Compound; Case; Method; Remark; Isotropic P-31 hyperfine coupling of the atom with the most spin (charge state -1) [MHz]
phosphorus occupying an indium lattice site near the interface of Al2O3 on In-terminated InP(001); 8.6 Å into the InP from interface 2, the lower cation-terminated (001) face of InP against Al2O3, at a site bonded to 4 P; HSE06 hybrid DFT; "one site in one model; this method missed its lab check"; 1463.6